Simulation summary

We ran PBEsol on Zr2TaNbSi4 [P2/m] (-2% biaxial strain in the (100) plane) and found that its density of states within about 0.2 eV of the Fermi level is 0.541 states/eV per atom, its energy relative to the unstrained cell is 5.215 meV/atom and its mean in-plane stress, positive in tension is -2.563 GPa.
When Fe4CoNi [Amm2] (+2.25% shear strain between [010] and [100]) is calculated with r2SCAN, the density of states within about 0.2 eV of the Fermi level is 0.682 states/eV per atom, the spin polarisation near the Fermi level is -59.11 % and the largest spin moment on one atom is 3.053 μB.
We ran LDA on AlCu [R-3m] and found that its density of states within about 0.2 eV of the Fermi level is 0.303 states/eV per atom and its mean Fermi velocity is 9.751 10⁵ m/s.
We ran WC on ZnTiIr2 [Fm-3m] (remark: doubtful) and found that its density of states within about 0.2 eV of the Fermi level is 0.103 states/eV per atom.